DFT (PBEsol) predicts that cubic Pt4SnU in F-43m has a calculated E_g of 0.00 eV. PBE0 gives monoclinic MgN3SbZn in Cm (superlattice with 2/2 periodicity) a calculated E_g of 2.70 eV. HSE06+D3 predicts that a nanosheet of CaIMgSb (180°-twisted bilayer, I-on-I stacking) has a calculated E_g of 2.08 eV. HSE06 hybrid DFT gives trigonal AlBiCsH in P3m1 a calculated E_g of 1.13 eV.